Simulation summary

We ran transition-state theory on r2SCAN+rVV10 on the etch step Cl2(g) → Cl (on its neighbour Si) + Cl (on the site's own Si), with the surface's Si-Si (the named bond) parted (the first reaction of Cl2 near the Si-Si dimer bond of (*Si)2(*SiH)SiH) on Si(100)-(2×1) passivated with one H per dimer atom (two per dimer) (1.18 nm² cell) (remark: this method missed its lab check on barriers; another bond may react more easily) and found that its log10 of the rate of crossing the barrier in s⁻¹ (from the gas at 1 Torr, per free site, 25 °C) is 0.7, its log10 of the rate of crossing the barrier in s⁻¹ (from the gas at 1 Torr, per free site, 250 °C) is 1.6, its log10 of the rate of crossing the barrier in s⁻¹ (from the gas at 1 Torr, per free site, 600 °C) is 2.3, its log10 of the rate constant of crossing the barrier in s⁻¹ (from the adsorbed state, 25 °C) is 7.1 and its log10 of the rate constant of crossing the barrier in s⁻¹ (from the adsorbed state, 250 °C) is 9.2. We ran transition-state theory on HSE06-D3(BJ)//r2SCAN+rVV10 with a ωB97M-V cluster correction on the reaction O-WCl4* + SiH4 → O-WHCl3* + SiH3Cl (ligand swap with a co-reactant; following O-H* + WCl5 → O-WCl4* + HCl; the grafted W is bonded to one O and one OH of the surface) on α-cristobalite SiO₂(101) with single silanols (one OH per surface Si) at 4.9 per nm² (1.63 nm² cell) (remark: not checked against measurements) and found that its log10 of the rate of crossing the barrier in s⁻¹ (from the gas at 1 Torr, per free site, 100 °C) is -4.5, its log10 of the rate of crossing the barrier in s⁻¹ (from the gas at 1 Torr, per free site, 200 °C) is -2.8, its log10 of the rate of crossing the barrier in s⁻¹ (from the gas at 1 Torr, per free site, 300 °C) is -1.7, its log10 of the rate of crossing the barrier in s⁻¹ (from the gas at 1 Torr, per free site, 400 °C) is -0.9, its log10 of the rate constant of crossing the barrier in s⁻¹ (from the adsorbed state, 100 °C) is 0.5 and its log10 of the rate constant of crossing the barrier in s⁻¹ (from the adsorbed state, 200 °C) is 3.0.